Computed values

Q: What does PBE0-D3(BJ) give for gaseous Hf(SiH3)(OMe)3?
A: The d(Hf-Si), centre to ligand is 2.744 angstrom, the d(Hf-O), centre to ligand is 1.900 angstrom, the intrinsic atomic orbital (IAO) charge of the central Hf atom is 1.41 e and the net Bader charge on the Hf center is 2.44 e.